Calculated properties

[PBEsol] Sc-Au-Ga compound Sc2AuGa3 [P3m1], neutral native scandium interstitial, 36-atom supercell, referenced to the pure elements: E_f = 1.8 eV
[LDA] Ti5Si3 (pentatitanium trisilicide) [I4/mcm], neutral carbon at an interstitial site, Si-rich case, periodic cell with 32 atoms (remark: doubtful: it includes the strain energy of another functional's geometry): E_f = 0.0 eV